DFT results

* Y2RhGa3(10-10) surface [P63/mmc], t_film = 14.2 Å: r2SCAN+rVV10 surface energy 1.3 J/m²
* RuIr(11-20) surface [P-6m2], t_film = 4.1 Å: hybrid DFT (HSE06) (remark: doubtful: it includes the strain energy of another functional's geometry) surface energy 3.4 J/m²
* ordered GaSe0.5S0.5 [Pmn21], 2D sheet, layer count 2: sX-LDA theoretical smallest direct gap 2.282 eV
* TiWCo4Ru2Al4 [Pmm2]: DFT (PBEsol) volume 13 Å³ per atom
* CaMgIn [P4/nmm], (100) surface, 13.4 Å film: DFT (PBEsol) theoretical band gap 0.0 eV
* MgPd7Sb2As2 [C2/m]: DFT (PBEsol) (remark: doubtful: it relaxed to a cell whose proportions differ from the given one's by over 8%) volume 19 Å³ per atom
* Ni5O8(100) surface [C2/m], t_film = 4.5 Å: hybrid DFT (HSE06) (remark: not the ground state) magnetic moment 0.3 μB per atom
* ordered In0.5Al0.5P0.5Sb0.5 [P3m1]: PET-OMAD-S (machine-learned potential) bulk modulus 56 GPa